r2SCAN+rVV10 gives a surface Ti atom (bonded to 5 O, and to C of the adsorbate; 0.8 Å below the adsorbate-free surface's top heavy atom) beside intact adsorbed CO on clean anatase TiO2(101) (coverage 0.86 per nm²) a shortest Ti-O bond distance of 1.81 Å, a distance from Ti to its farthest bonded O neighbor of 2.04 Å and a r(Ti_surf–C_ads) of 2.48 Å.